DFT results

| crystal | case | functional | remark | ¹⁷O quadrupole coupling C_Q (eQV_zz/h) [MHz] |
|---|---|---|---|---|
| amorphous InGaZnO$_4$ quenched at 3 K/ps | O atom (bonded to 4 In; 3.32 Å from the defect) at interstitial H (charge +1; as a hydroxyl; nearest metals Ga at 2.5 Å, Ga at 2.6 Å, In at 2.6 Å, In at 2.7 Å and In at 2.7 Å) | LAK on r2SCAN geometries | such values missed their lab check; a learned potential made the glass | 1.82 |